Computed values

A (100) slab of Sn2HgBi2 in P-1, No. 2 (8.8 Å slab) was studied in DFT-r2SCAN, where its work function equals 4.34 eV.
The (101) surface of MoSi2-type Ti2Pd in I4/mmm (14.7 Å film) was studied in r²SCAN+SOC, where its theoretical band gap equals 0.00 eV.
C substituting for P (site 2 of 2) in Al3P2As in P21 (1 in 16) was studied in DFT-r2SCAN, where its theoretical largest Eg near the Fermi energy equals 2.098 eV and its theoretical E_gap (HOMO-LUMO) equals 0.000 eV.
A neutral palladium-site vacancy (V_Pd) (5-fold site) in Y2Pd3CuGa4 in P-4m2, No. 115 (30-atom host supercell) was studied in DFT-PBEsol, where its density of states N(E) averaged over approximately EF ± 0.4 eV equals 0.567 states/eV per atom.
A platinum atom occupying a copper lattice site (Pt_Cu) in Sc4AgCu in P4/mmm, No. 123 (on 1 of 4 sublattice sites) was studied in MACE-MPA-0 (machine-learned potential), where its ΔE_sub equals -2.00 eV.
Within SevenNet-0 (machine-learned potential), Co3Pd5 in P4/mmm, No. 123 is found to have an elastic stiffness constant C44 of 77.93 GPa and a Poisson's ratio (Voigt–Reuss–Hill average) of 0.346.
A lithium atom occupying a zinc lattice site (Li_Zn) (site 3 of 3) in MgZn3S3Te in Pm, No. 6 (Li doping level: 8.33%) was studied in DFT-HSE06 (remark: doubtful), where its M_tot per cell equals 0.000 μB and its largest local magnetic moment (spin contribution) equals 0.000 μB.
A (10-10) slab of MnSn in P6/mmm, No. 191 (16.9 Å slab) was studied in DFT-HSE06 (remark: doubtful), where its work function equals 4.25 eV.
Within DFT-HSE06, a neutral nickel-site vacancy (V_Ni) in Ni2Cu7 in P-31m, No. 162 (supercell size: 27 atoms, chemical potential limit: Ni-rich) (remark: doubtful: it includes the strain energy of another functional's geometry) is found to have a formation energy E_f of 0.91 eV.
A copper atom occupying a zinc lattice site (Cu_Zn) in Sr2NiZn2P3 in P63/mmc, No. 194 (on 1 of 12 sublattice sites) was studied in DFT-r2SCAN (remark: doubtful), where its spin polarization near the Fermi level equals -21.48 % and its largest local magnetic moment (spin contribution) equals 0.279 μB.
A tin atom occupying a selenium lattice site (Sn_Se) in wurtzite CdSe in P63mc, No. 186 (on 1 of 18 sublattice sites) was studied in TASK, where its M_tot per cell equals 2 μB and its largest local magnetic moment (spin contribution) equals 0.393 μB.
A (010) slab of Sc3Sb2Te in C2/m, No. 12 (12.3 Å slab) was studied in PET-MAD-S 1.6 (machine-learned potential), where its surface energy equals 1.19 J m-2.
Within DFT-HSE06, the (11-20) surface of AlGeP in P3m1 (3.9 Å film) is found to have a CBM depth below vacuum of 3.98 eV.
The (010) surface of Mn6Rh5Pd in Cmmm (12.7 Å film) was studied in DFT-r2SCAN, where its density of states N(E) averaged over approximately EF ± 0.2 eV equals 0.695 states/eV per atom, its spin polarization near the Fermi level equals 40.86 % and its largest local magnetic moment (spin contribution) equals 4.247 μB.
Within DFT-PBEsol, VMo4Ir5 in P4/mmm, No. 123 is found to have a bulk modulus of 331 GPa.
A molybdenum atom occupying a hafnium lattice site (Mo_Hf) (site 1 of 3) in Hf5C4N in C2/m, No. 12 (on 1 of 15 sublattice sites) was studied in DFT-r2SCAN, where its lattice parameter a equals 5.638 Å, its unit-cell edge length b equals 16.25 Å, its unit-cell edge length c equals 3.250 Å, its avg. dopant–NN distance (6 neighbors) equals 2.295 Å and its per-atom volume change ΔV/V0 equals -1.183 %.
A ruthenium atom occupying a tungsten lattice site (Ru_W) (4-fold site) in La2W3O12 in C2/c, No. 15 (on 1 of 6 sublattice sites) was studied in AM05, where its M_tot per cell equals 1.999 μB and its largest local magnetic moment (spin contribution) equals 1.020 μB.
A (11-20) slab of rhombohedral KO3I (12.3 Å slab) was studied in DFT-PBEsol, where its VBM depth below vacuum equals 5.97 eV.
A copper atom occupying a palladium lattice site (Cu_Pd) (next to 6 Ca and 3 Sn) in CaPdSn in P31m, No. 157 (on 1 of 9 sublattice sites) was studied in DFT-r2SCAN, where its density of states N(E) averaged over approximately EF ± 0.4 eV equals 0.461 states/eV per atom.
Within PBEsol+DMFT, a tin atom occupying a vanadium lattice site (Sn_V) in V2NAs in P63/mmc, No. 194 (on 1 of 16 sublattice sites) is found to have a highest long-lived on-site d-electron moment in the paramagnetic (PM) phase of 0.475 μB and an instantaneous d-shell moment (maximum over sites) of 1.897 μB.
Ba3AlO in Pm-3m, No. 221 was studied in DFT-r2SCAN, where its E_form equals -1.20 eV/atom.
Within DFT-HSE06, Er2Zr2O7 in C2/m, No. 12 is found to have a net magnetic moment μ of 0.55 μB/atom.
Within DFT-r2SCAN, a (110) slab of MnRu5Al4 in P4/mmm, No. 123 (8.4 Å slab) is found to have a net magnetic moment μ of 0.33 μB/atom.
A (110) slab of CaAgGa4 in C2/m, No. 12 (10.2 Å slab) was studied in DFT (LDA) (remark: doubtful: it includes the strain energy of another functional's geometry), where its surface energy equals 0.87 J m-2.